DFT results

Task: estimate the CAM-B3LYP result for monoclinic Ga2Se3 (structure relaxed at the r²SCAN level).
Answer: computed band gap 4.6 eV
In experiments on it, the band gap is 1.98 eV (β, 300 K, electrical).

Q: What does hybrid DFT (HSE06) give for monoclinic CeP2S7Tl2 (space group P21/c)?
A: The computed band gap is 3.3 eV.

Task: estimate the hybrid DFT (HSE06) result for orthorhombic PS4Tl3 (space group Pnma) (at the r2SCAN+rVV10 geometry).
Answer: computed band gap 2.6 eV
As measured, it has a band gap of 2.0 eV (from S K emission and absorption edges, error 0.2 eV, X-ray emission and absorption).

Task: estimate the LC-ωPBE result for tetragonal CdMoO6Te (space group P-421m) (at the r2SCAN+rVV10 geometry).
Answer: computed band gap 9.5 eV
Experimentally, CdMoO6Te (P-421m) has a band gap of 3.59 eV (tetragonal).